Calculated properties

crystal	space group	case	theory	remark	result
rhodium aluminide (RhAl)	Pm3̄m	La_Al center, rich limits set by the pure elements or spontaneous vacancies, ignoring other compounds	PBEsol on r2SCAN geometries	not checked against measurements	dissolution energy of La from bulk La (Rh-rich) 1.23 eV; dissolution energy of La from bulk La (Al-rich) 3.17 eV
AuAl2	Fm-3m	Cd on Al's site, rich limits set by the pure elements or spontaneous vacancies, ignoring other compounds	PBEsol on r2SCAN geometries	not checked against measurements	dissolution energy of Cd from bulk Cd (Au-rich) 0.05 eV; dissolution energy of Cd from bulk Cd (Al-rich) 0.73 eV
amorphous MgSiO3	-	one Ne atom, at one cell's lowest site, centred 2.51 Å from the nearest atom of the undisturbed glass, closest contact Ne to Mg 2.49 Å	r2SCAN+rVV10	not checked against measurements; a learned potential made the glass; bonds of the glass change	solution energy (relative to the free gas, negative if bound) -0.13 eV; change in zero-point energy on dissolution 0.02 eV
RhSi	Pnma	C trapped at a vacancy of Si, C next to 5 Rh, including the vacancy's formation, C taken from diamond, removed Si referred to the pure element	PBEsol on rescaled r2SCAN geometries	not checked against measurements	solution energy without ZPE correction 4.29 eV